DFT results

Crystal & Space group & System & Functional & Remark & Result & measured \\
\hline
Cr1 Cu2 Pd1 & Fm-3m & - & DFT (LDA) & not the ground state & density of states within about 0.2 eV of the Fermi level 1.162 states/eV per atom; mean Fermi velocity 2.394 10⁵ m/s; spin polarisation near the Fermi level 49.12 %; largest spin moment on one atom 2.898 μB & - \\
Al4 Cd1 In2 La1 & P4/mmm & +3% [110] uniaxial strain & DFT-HSE06 & - & density of states within about 0.2 eV of the Fermi level 0.287 states/eV per atom & - \\
LaTa2Si2C & P4/mmm & - & DFT-PBEsol & - & density of states within about 0.2 eV of the Fermi level 0.535 states/eV per atom & - \\
Cr3 V5 & P4/mmm & +1% [110] uniaxial strain & DFT (LDA) & - & density of states within about 0.2 eV of the Fermi level 1.147 states/eV per atom & - \\
B1 Hf4 N4 Zr1 & I4/m & - & DFT-r2SCAN & - & density of states within about 0.2 eV of the Fermi level 0.234 states/eV per atom & - \\
Y3PSb2 & P-3m1 & +1.5% biaxial strain in the (0001) plane, other dimensions held & DFT (LDA) & - & density of states within about 0.2 eV of the Fermi level 0.167 states/eV per atom & - \\
As1 Co1 Ir1 La1 P1 & C222 & - & DFT-r2SCAN & - & density of states within about 0.2 eV of the Fermi level 0.534 states/eV per atom & - \\
Al2 Au5 Ca2 & P4/mmm & +0.5% equibiaxial strain in (100) & SG4 & doubtful & density of states within about 0.2 eV of the Fermi level 0.408 states/eV per atom & - \\
Mn1 Pt1 Zn2 & I4/mmm & under 3 GPa pressure & DFT-r2SCAN & - & density of states within about 0.2 eV of the Fermi level 0.279 states/eV per atom; mean Fermi velocity 7.642 10⁵ m/s; spin polarisation near the Fermi level -7.47 %; shear modulus (Hill average) 64.37 GPa; Young's modulus (Hill average) 170.3 GPa; elastic constant C11 237.6 GPa & - \\
NiAs-type NbS & P63/mmc & at 2.5 GPa & DFT-HSE06 & - & density of states within about 0.2 eV of the Fermi level 0.527 states/eV per atom; mean Fermi velocity 6.724 10⁵ m/s & - \\
B6 Y1 & Pm-3m & - & HSE12s & - & density of states within about 0.2 eV of the Fermi level 0.107 states/eV per atom & - \\
Au5In2Sn2 & P-3m1 & at 2 GPa & WC & doubtful & density of states within about 0.2 eV of the Fermi level 0.322 states/eV per atom & - \\
Cr1 Ni1 W1 & Imma & +2% equibiaxial strain in (010) & DFT-PBEsol & - & density of states within about 0.2 eV of the Fermi level 1.152 states/eV per atom; energy relative to the unstrained cell 12.82 meV/atom; mean in-plane stress, positive in tension 8.139 GPa & - \\
Cd5 Se4 Te1 & I4/mmm & in the unit cell of Sn5Se4Te & DFT-r2SCAN & - & density of states within about 0.2 eV of the Fermi level 0.313 states/eV per atom & - \\
Nb3Cu2Al4 & C2/m & - & DFT-PBEsol & - & density of states within about 0.2 eV of the Fermi level 0.589 states/eV per atom & - \\
B1 Cu2 Pd6 & Fm-3m & - & OFR2 & - & density of states within about 0.2 eV of the Fermi level 0.590 states/eV per atom & - \\
B2 Si2 U3 & I4/mmm & - & HLE17 & - & density of states within about 0.2 eV of the Fermi level 1.531 states/eV per atom; spin polarisation near the Fermi level 53.79 %; largest spin moment on one atom 2.835 μB & - \\
Al1 Ni4 Zr5 & P4/m & - & DFT-r2SCAN & - & density of states within about 0.2 eV of the Fermi level 0.618 states/eV per atom & - \\
Bi1 Co1 O3 & Pm-3m & - & LDA (VWN) & - & density of states within about 0.2 eV of the Fermi level 0.788 states/eV per atom; spin polarisation near the Fermi level -75.27 %; largest spin moment on one atom 1.113 μB & Bi1 Co1 O3 (tetragonal perovskite, P4mm): ordered moment = 3.24 μB (for Co, 5 K, neutron powder diffraction) \\
In4 Sc5 Sn1 & P4/mmm & in the unit cell of Sc5In4Ga & DFT-PBEsol & - & density of states within about 0.2 eV of the Fermi level 1.077 states/eV per atom & - \\
TaW7 & P4/mmm & +2% biaxial strain in the (100) plane & N12 & - & density of states within about 0.2 eV of the Fermi level 0.390 states/eV per atom; energy relative to the unstrained cell 17.73 meV/atom; mean in-plane stress, positive in tension 8.829 GPa & - \\
Au5 Ni1 Sb1 & P4/mmm & in the unit cell of Au5NiAs & LDA (VWN) & - & density of states within about 0.2 eV of the Fermi level 0.475 states/eV per atom & - \\
Al3 Zr2 & Fdd2 & -2% equibiaxial strain in (001) & rVV10 & - & density of states within about 0.2 eV of the Fermi level 0.559 states/eV per atom; energy relative to the unstrained cell 11.35 meV/atom; mean in-plane stress, positive in tension -5.088 GPa & - \\
BaSrHg2Sb2 & P-3m1 & at 2 GPa & DFT-r2SCAN & - & density of states within about 0.2 eV of the Fermi level 0.297 states/eV per atom & - \\